Computed values

r²SCAN (on a learned potential's structures, which DFT didn't relax again where its forces were small, with any size correction from that potential's own relaxations) run on Sm₆NpO₁₂ (No. 148), ion: Ag, by: interstitial, directions: 1 finished: migration barrier for interstitial Ag along the easiest path = 1.98 eV